Computed values

crystal; case; method; remark; ω_max of H (harmonic) [1/cm]; Bader charge of the hydrogen atom [e]
a-Sn-Zn-O (Sn:Zn = 1:1) containing an H_i defect; -1 charge state, H–Sn bond length 1.70 Å, shortest H···O distance 2.31 Å; r2SCAN; "a learned potential made the glass; this method's wavenumbers just missed their lab check"; 1966; -0.35